First-principles data

With r²SCAN, we obtain for Ti₃V₂N₅ (No. 13) a mean atomic volume of 9.3 Å^3/atom.
Calculations on Na₁₅Sn₄IO₁₈F₂ (No. 3) with r²SCAN+rVV10 yield a formation energy from the elements of -1.90 eV atom⁻¹.
With r²SCAN, we obtain for calcium scandate (No. 12) a formation energy from the elements of -3.62 eV atom⁻¹.
With r²SCAN, we obtain for BaTa3Zn5 (P2/c) a ρ_calc of 9.53 g/cm³, a formation energy ΔEcp relative to the most competing phases of 78 meV/atom, a cohesive energy of 3.79 eV atom⁻¹ and a DOS at EF of 0.65 per eV per atom.
Calculations on a (110) slab of ZB indium(III) arsenide with r²SCAN+rVV10 yield a surface energy per unit area of 0.69 J m⁻². In experiments on it, the surface energy is 0.43 J/m² (single crystal, (110) face, indentation).
With r²SCAN+rVV10, we obtain for a (110) slab of KHgSn (No. 12) a surface energy per unit area of 0.50 J m⁻².
Calculations on TiWO₄ (No. 14) with r²SCAN yield a mean atomic volume of 10.7 Å^3/atom.
Calculations on Ga₂SiS₅ (No. 44) with r²SCAN+rVV10 yield a ρ_calc of 3.23 g/cm³, a formation energy ΔEcp relative to the most competing phases of 25 meV/atom and a cohesive energy of 4.05 eV atom⁻¹.